When a Ga-site vacancy close to the HfO2/GaN(0001) interface (GaN side of interface 1, the Ga-face (0001) of GaN facing HfO2, 6.1 Å in, 4 N neighbours) is calculated with hybrid DFT (HSE06) (remark: one site in one model; not converged with the cell's size; an unsure charge correction; this method missed its lab check; includes rebonding), the ε_vert(-1→-2) − E_VBM(GaN) is 2.40 eV, the E(q = -2, geometry of q = -1) − E(q = -2, relaxed geometry) is 0.87 eV, the ε_vert(-2→-1) − E_VBM(GaN) is 0.52 eV, the E(q = -1, geometry of q = -2) − E(q = -1, relaxed geometry) is 1.01 eV and the configuration coordinate displacement ΔQ for the -1/-2 transition is 15.0 amu^½ Å.
When an Al vacancy near the heterointerface of Al0.25Ga0.75N grown pseudomorphically on GaN(0001) (Al0.25Ga0.75N side of interface 2, which is the N-polar (000-1) face of GaN, 6.1 Å in, 4 N nearest neighbours) is calculated with hybrid DFT (HSE06) (remark: one site in one model; a metastable level; a broken-symmetry spin state; this method missed its lab check), the ε_vert(+1→0) − E_VBM(GaN) is 0.99 eV, the E(q = 0, geometry of q = +1) − E(q = 0, relaxed geometry) is 0.36 eV, the ε_vert(0→+1) − E_VBM(GaN) is 0.29 eV, the E(q = +1, geometry of q = 0) − E(q = +1, relaxed geometry) is 0.35 eV and the configuration coordinate displacement ΔQ for the +1/0 transition is 1.5 amu^½ Å.